{"formula": "tetragonal Li2CuIn2AlTe6", "sg": "#122", "xc": "r²SCAN", "E_form [eV atom⁻¹]": -0.66}
{"formula": "monoclinic LiN3", "sg": "#12", "xc": "r²SCAN", "magnetic moment per atom [μB/atom]": 0.00}
{"formula": "orthorhombic ZnI2(010) slab", "sg": "#72", "xc": "r²SCAN+rVV10", "VBM depth below vacuum [eV]": 6.51}
{"formula": "orthorhombic GaO", "sg": "#44", "case": "temperature: 300", "xc": "Boltzmann equation in r²SCAN", "r2SCAN BTE lattice thermal conductivity at room temperature, averaged over x, y and z [W/(m K)]": 32.25, "lattice thermal conductivity along the least conductive direction at room temperature (r2SCAN) [W/(m K)]": 22.35, "lattice thermal conductivity anisotropy κ_max/κ_min at room temperature (r2SCAN)": 1.9, "mean relative phonon linewidth at room temperature (r2SCAN) [%]": 0.8, "r2SCAN BTE coherent share of κ_lat at room temperature [%]": 0.00}